tetragonal ZnAlGaSiAs$_4$ [I-4]
functional: PBEsol
remark: doubtful
direction-averaged optical dielectric constant: 12.18
long-wavelength index of refraction (isotropic average): 3.490

tetragonal ScTiTaO$_6$ [P4$_2$nm]
functional: r2SCAN
electron effective mass m*: 2.06 m_0